| formula | space group | system | theory | substitutional energy [eV] |
|---|---|---|---|---|
| triclinic ZnGa2SSe3 | P1 | mercury atom occupying a zinc lattice site, 1 in 5 | PET-OMat-S (machine-learned potential) | 1.1 |
| hexagonal PdCu2Sn2 | P-6m2 | zinc atom occupying a palladium lattice site, 1 in 6 | r²SCAN | 1.8 |